r2SCAN+D3(BJ) run on wurtzite ZnSe [P63mc] (remark: doubtful: it includes the strain energy of another functional's geometry) finished: energy relative to the zinc blende structure = 4.75 meV/atom
PBE run on ZnTe [P6_422] finished: energy relative to the zinc blende structure = 151.3 meV/atom
MS2 run on wurtzite GaP finished: energy relative to the zinc blende structure = 9.18 meV/atom
revPBE run on wurtzite BAs [P63mc] (remark: doubtful: it includes the strain energy of another functional's geometry) finished: energy relative to the zinc blende structure = 9.97 meV/atom
PET-OMAD-S+D3(BJ) (machine-learned potential) run on greenockite (CdS) finished: energy relative to the zinc blende structure = -0.49 meV/atom